DFT results

Compound & Symmetry & Case & Functional & Remark & Surface formation energy [J m-2] \\
\hline
BaPI(010) surface & Cc & thickness t = 10.2 Å & revPBE+D3(BJ) & doubtful: it includes the strain energy of another functional's geometry & -0.25 \\
L12 Pt3Fe & Pm-3m & (111) surface, 4.5 Å film & DFT (r2SCAN) & not the ground state; doubtful: it includes the strain energy of another functional's geometry & 1.75 \\